Calculated properties

We ran r2SCAN meta-GGA on a RhNiZn2(110) slab (Fm-3m) (6.2 Å film) and found that its electronic DOS in a window of about ±0.2 eV centered on the Fermi energy is 0.578 states/eV per atom.
We ran AM05 on Al on the Ni site (site 2 of 5) in Mn2CoPtNi8 (P2/m) (12.5% Al) and found that its electronic DOS in a window of about ±0.4 eV centered on the Fermi energy is 1.247 states/eV per atom, its spin polarisation near the Fermi level is -12.68 %, its total magnetic moment per cell is 10.89 μ_B and its maximum spin magnetic moment on a single atom is 3.158 μ_B.